Σ85 (13 1 0)[001] symmetric tilt grain boundary in bcc Mo | r²SCAN (remark: this method missed its lab check) | specific grain boundary energy: 1.29 J m-2 | V_exc per unit area: 0.12 Å
reaction AlH(N(CH3)2)* → Al(N(CH3)2)* + H* on Al-terminated Al3Ti(110) | RPBE//rev-vdW-DF2 | reaction barrier measured from the adsorbed reactant: 0.81 eV
H-occupied O vacancy in amorphous In-W oxide with In:W = 14:1, q = +1, H–W = 1.79 and 2.09 Å, nearest O at 2.25 Å from H | r²SCAN (remark: a learned potential made the glass; this method's wavenumbers just missed their lab check) | highest hydrogen mode frequency, harmonic: 1807 cm⁻¹ | Bader charge of H: -0.45 e
Y+Mo co-substituted ZrO₂ with the tetragonal P42/nmc structure (cation-site fractions: 12.5% Y, 6.25% Mo), fully relaxed Zr₂₆Y₄Mo₂O₆₄ supercell, one special quasi-random structure | r²SCAN+rVV10 | ECN(Y): 7.6 | average bond length lav of Y: 2.305 Å | ECN(Zr): 6.7 | average bond length lav of Zr: 2.158 Å | ECN(Mo): 4.2 | average bond length lav of Mo: 1.812 Å
isolated system of one neutral palladium atom and one neutral cesium atom, lowest electronic state located, positive if the negative end points away from Cs | scalar-relativistic r²SCAN | dipole moment at R = 0.35 Å: -1.41 D | dipole moment at R = 0.4 Å: -1.35 D | dipole moment at R = 0.45 Å: -0.34 D | dipole moment at R = 0.5 Å: 0.96 D | dipole moment at R = 0.6 Å: -1.49 D | dipole moment at R = 0.7 Å: 2.54 D
vacuum-separated ZrO₂ (001) slab containing 8 cation planes and constructed from the nonpolar orthorhombic structure (space group Pbcn), indices defined for lattice constants 5.0, 5.6, 5.2 Å, nothing adsorbed | LDA on r²SCAN+rVV10 geometries (remark: not checked against measurements) | bulk energy difference ΔE, parent phase minus monoclinic (P21/c) phase: 198.1 meV per cation
Ta(NMe2)5 adsorbed on Ge(100)-(2×1), with one Cl on each dimer atom, coverage 0.78 per nm², intact | RPBE-D3//r²SCAN+rVV10 (remark: not checked against measurements; the gap nearly closes, so it's sensitive to the cell and method) | E_slab+ads − E_slab − E_ads,free: -0.71 eV
W (110), bare, HfCl4 adsorbed, at a gas pressure of 10 Pa, in a 1.13 nm² simulation cell | transition-state theory on rev-vdW-DF2//r²SCAN+rVV10 (remark: this method missed its lab check on desorption) | log10 of the equilibrium fractional coverage by the intact molecule at 250 °C, ignoring reactions: 0.0
unpassivated clean AlN(101̄0) surface, neutral Ge atom on Al's site, 1.23 nm² slab cell | r²SCAN+rVV10 | Bader charge of the Ge atom (in the top atomic layer): 1.46 e | Bader charge of the Ge atom (in the second atomic layer): 2.10 e | Bader charge of the Ge atom (in the third atomic layer): 2.06 e | Bader charge of the Ge atom (in the fourth atomic layer): 2.07 e | Bader charge of the Ge atom (in the sixth atomic layer): 2.08 e
gas-phase abstraction Ni(tmeda)Cl2 + SiH3 → Ni(tmeda)Cl + SiH3Cl, tmeda: tetramethylethylenediamine | transition-state theory with Eckart tunneling on PW6B95-D3(BJ)//ωB97X-D3(BJ) (ωB97X-V for some structures) (remark: not checked against measurements; in ωB97M-V at 300 °C it's limited by collisions, so only an upper bound; overstated, as the saddle lies below the reactants) | common logarithm of the high-pressure limiting rate coefficient in cm³ molecule⁻¹ s⁻¹ at 100 °C: -9.4 | common logarithm of the high-pressure limiting rate coefficient in cm³ molecule⁻¹ s⁻¹ at 200 °C: -9.3 | common logarithm of the high-pressure limiting rate coefficient in cm³ molecule⁻¹ s⁻¹ at 300 °C: -9.3 | common logarithm of the high-pressure limiting rate coefficient in cm³ molecule⁻¹ s⁻¹ at 400 °C: -9.2
adsorbed acetic acid on the bare (111) surface of platinum, non-dissociative adsorption, θ = 0.94 nm⁻² | vdW-DF2 | closest bonding distance of adsorbate O to surface Pt: 2.36 Å
N,N'-dimethylacetamidinate detachment step Al(N(CH₃)₂)2(Me-amd)(ad) → Al(N(CH₃)₂)2(ad) + Me-amd(ad) on the Al/Rh-terminated (110) facet of RhAl, Me-amd: N,N'-dimethylacetamidinate | rev-vdW-DF2 (remark: the barrier may be far too high, as the path may not begin at the reactant's lowest pose) | r(Al···N) of the scissile bond in the transition structure: 2.36 Å | rigid-slab imaginary frequency at the first-order saddle point, given as a positive number: 75 cm⁻¹ | net Bader charge of the adsorbate at the transition state: -0.40 e | ZPE correction to Ea,fwd: -0.06 eV
(111) surface of iridium with 25% of its fcc hollows occupied by oxygen in a 2×2 superstructure, surface Ir atom (bonded to 9 Ir, and to N of the adsorbate; 1.1 Å below the adsorbate-free surface's top heavy atom) beside reacted SiH(NMe2)3 (rearranged), adsorbate coverage of 0.98 per nm² | r²SCAN ΔSCF on r²SCAN+rVV10 geometries (remark: its lab check passed, but had no case like this; other products may be lower) | Ir 4f7/2 core-level binding energy relative to EF (calibrated against one experimental peak): 60.65 eV | binding energy offset of the iridium 4f7/2 photoemission peak from the substrate's own peak: -0.16 eV | Ir 4f7/2 initial-state shift vs. the substrate line: -0.20 eV | final-state contribution to the Ir 4f7/2 core-level shift relative to the substrate peak: 0.04 eV
the aqueous cleavage of the In-N bond of [In(OH)3-NH2]⁻ (a cluster model of InN in an alkali) by H3PO4, 3 further explicit waters, etchant at 1 mol/L, a path on which the metal first binds the new group | PBE0-D3(BJ)/SMD//B3LYP-D4 (remark: this method missed its lab check; the metal has fewer neighbors than in many solids, so may react far more easily than its film; the metal may hold too few waters; ωB97M-V's barriers on metals are below measured ones) | Gibbs energy of activation at 25 °C taken as the largest increase from the reactants or any preceding minimum: 48.2 kJ/mol | log10 of the Eyring rate constant per bond (s⁻¹) at 25 °C and 1 M etchant: 4.4
added Al atom in a-SiN:H (H content 20 at.%), +2 charge state, Fermi level at the middle of the gap, averaged over supercells using the most stable site in each | PBEsol on r²SCAN geometries (remark: not checked against measurements; the glass is a bond-switching model; charge or spin leaves the guest in some cells; the guest binds to a flaw of the glass in some cells) | formation energy in the Al-rich limit (bulk Al reference): 1.60 eV | solution energy referenced to the isolated Al atom: -2.21 eV
Sn-alloyed polar Pca2₁ Hf₀.₅Zr₀.₅O₂ with Sn on 6.25% of cation sites, stress-free, one SQS (Hf₁₅Zr₁₅Sn₂O₆₄), homogeneous switching, polar layers become spacers and spacers become polar | r²SCAN+rVV10 (remark: another path to the same state is lower) | transition-state volume per cation: 35.65 Å^3 | calculated bandgap (at the transition state): 4.79 eV
dissociation step Mo(NH)(CO)₃(ad) → Mo(CO)₃(ad) + NH(ad) on β-Mo₂N(001) with mixed Mo/N termination | harmonic transition-state theory on optB88-vdW//rev-vdW-DF2 (remark: the same calculation in rev-vdW-DF2 missed its lab check on barriers) | log10 of the forward rate constant in s⁻¹ at 200 °C: 6.7 | log10 of the forward rate constant in s⁻¹ at 300 °C: 7.8 | log10 of the forward rate constant in s⁻¹ at 400 °C: 8.7 | log10 of the reverse rate constant in s⁻¹ at 300 °C, per site at unit coverages: 9.4
SiO₂ (amorphous, surface OH: 4.1 nm⁻²), band of the O-H stretch of hydrogen-bonded OH bonded to Si (the higher in wavenumber of 2 such; one mode per cell) at the reacting site before the step O-SiHCl2* + H2O → O-SiHCl(OH)* + HCl (earlier: SiHCl3 binds at O-H and loses Cl as HCl), lateral cell size 1.5 nm² | PBEsol (remark: not checked against measurements; one small patch, and a learned potential made the glass) | IR intensity per cell from the dynamic dipole normal to the surface: 19 km/mol
zinc blende GeSi (F4̄3m), vacancy-B pair (v(Si)–B(Si)), ordered alloy, ground-state structure in each charge state | HSE06 (remark: the spin is unsure; the pair may not be bound; not checked against measurements) | (-1/-2) level relative to the valence band maximum: 0.85 eV | ∂(ε(-1/-2) − E_VBM)/∂P: -13 meV/GPa | ∂(E_CBM − ε(-1/-2))/∂P: -5 meV/GPa
a-InGaZnO (In:Ga:Zn = 4:2:3), Ga atom (bonded to 4 O at 1.84 to 1.89 Å), defect-free, melt-quenched sample 1 | LAK on r²SCAN geometries (remark: such values missed their lab check; a learned potential made the glass) | ⁷¹Ga quadrupolar coupling constant C_Q: -17.8 MHz
the gas-phase dissociative electron attachment e⁻ + AlF(OH)2 → AlF(OH) + OH⁻ | PBE0-D3(BJ)//ωB97X-D3(BJ) (remark: not checked against measurements) | 0 K thermochemical limit for the reaction: 3.66 eV
gas-phase reaction As(vinyl)3 → As(vinyl)2 + vinyl | CCSD(T)//PBE0-D3(BJ) (remark: not checked against measurements) | ΔH_diss(298 K) of the bond: 282.4 kJ/mol
metal-ferroelectric-metal stack of (001)-oriented P4mm PbTiO₃ and Cu(001) electrodes at zero bias, 17 cation planes thick, ending in PbO, fcc Cu strained to fit the film, abrupt single-domain model | PBEsol with a finer k-mesh on r²SCAN+rVV10 geometries (remark: the same calculation in HSE06 missed its lab check; the electrode is strained by up to 8.7%; a band edge is near the Fermi level in r2SCAN+rVV10, so carriers may spill into the film) | n-type Schottky barrier with polarisation pointing away from the interface: 1.14 eV | n-type Schottky barrier with polarisation pointing towards the interface: 0.06 eV | Φp (P pointing away from the interface): 0.52 eV | hole barrier height for polarization directed toward the interface: 1.59 eV
a-InGaZnO (In:Ga:Zn = 1:3:2), O atom (bonded to 1 In, 1 Ga and 1 Zn; 3.60 Å from the defect) at interstitial H (charge +1; as a hydroxyl; nearest metals Ga at 2.4 Å, Ga at 2.5 Å, Ga at 2.5 Å, Ga at 2.7 Å and In at 3.2 Å) | LAK on r²SCAN geometries (remark: such values missed their lab check; a learned potential made the glass) | ¹⁷O C_Q: -5.22 MHz
perovskite cell of 8 SrTiO₃ units with 4 of its strontium atoms replaced by calcium, one quasi-random cell, (001) film clamped to the lattice of SrMoO3, space group Pm, pseudocubic axes a ≤ b | r²SCAN+rVV10 (remark: not checked against measurements; the perovskite cell's tilts and polarity may come from its cation order; for one orientation of the dopants; omits the quantum motion that keeps real SrTiO3 non-polar; includes local shifts around the defects) | average a-axis polar displacement of titanium atoms: 0.185 Å | average polar displacement of Ti along b: 0.112 Å | mean polar displacement Δ_Ti along c: 0.000 Å
isolated system of one neutral aluminum atom and one neutral indium atom, lowest electronic state found, unrestricted calculation | scalar-relativistic r²SCAN | ⟨S**2⟩ at r = 1.1 Å: 2.01 | ⟨S**2⟩ at r = 1.2 Å: 2.01 | ⟨S**2⟩ at r = 1.3 Å: 2.02 | ⟨S**2⟩ at r = 1.4 Å: 2.02 | ⟨S**2⟩ at r = 1.5 Å: 2.02 | ⟨S**2⟩ at r = 1.6 Å: 2.03
gaseous Co(OSi(NH2)3)Cp | r²SCAN-D4//ωB97X-D3(BJ) (remark: a ground state's spin is unsure) | energy of the doublet relative to the quartet: -19.7 kJ/mol
otherwise clean Si(001)-2×1, reaction Si2H5* → SiH2* + SiH3* (decomposition of an adsorbed fragment; the group's SiH3 moves to a surface Si atom that is three or more bonds from its site, and its Si atom bonds to a surface Si atom that is bonded to its site) at neighbouring atoms of two dimers in one row (Si-Si2H5 and Si-H), 2.36 nm² cell | transition-state theory on r²SCAN+rVV10 (remark: this method missed its lab check on barriers; a bare dimer is flat rather than buckled in some state; a spin crossing wasn't calculated; an unconfirmed saddle) | log₁₀ of the first-order rate constant for barrier crossing at 400 °C, in s⁻¹: 7.4 | log₁₀ of the first-order rate constant for barrier crossing at 600 °C, in s⁻¹: 8.7 | log₁₀ of the first-order rate constant for barrier crossing at 800 °C, in s⁻¹: 9.4 | log₁₀ of the first-order rate constant for barrier crossing at 1000 °C, in s⁻¹: 10.0
gaseous B(NH2)2(NMe2) | PBE0-D3(BJ) | r(B-N) between the central atom and the ligand: 1.428 Å | intrinsic atomic orbital (IAO) charge of the central B atom: 0.42 e | QTAIM charge on the central B: 2.27 e
Cu vacancy on Al-terminated θ-CuAl2(001), unreconstructed, termination with the lowest surface energy | r²SCAN (remark: not checked against measurements; its lowest form is Al vacancy plus Al on Cu's site) | effective formation energy E_f,eff at T = 300 °C, referenced to the stoichiometric bulk: 0.85 eV
an O vacancy near the interface of amorphous ZrO2 on amorphous SiO2, 3.1 Å into the amorphous SiO2 from interface 1, at a site bonded to 2 Si | HISS (remark: one site in one model; shallow levels aren't counted) | stable charge state at the a-ZrO₂ VBM: 2 e | stable charge q with the Fermi energy at the amorphous ZrO₂ conduction-band edge: 0.00 e
Cp ligand loss from Al(CH₃CH(CH₂)CH₃)2(Cp)* to give Al(CH₃CH(CH₂)CH₃)2* and adsorbed Cp on the Al/Ni-terminated (110) surface of NiAl | harmonic transition-state theory on optB88-vdW//rev-vdW-DF2 (remark: the same calculation in rev-vdW-DF2 missed its lab check on barriers; no saddle, as the path falls straight to the products) | log10 of the forward rate constant in s⁻¹ at 200 °C: 11.3 | log10 of the forward rate constant in s⁻¹ at 300 °C: 11.4 | log10 of the forward rate constant in s⁻¹ at 400 °C: 11.5 | log10 of the reverse rate constant in s⁻¹ at 300 °C, per site at unit coverages: 6.4 | log10 of the reaction probability per incident gas molecule at 300 °C: 0.0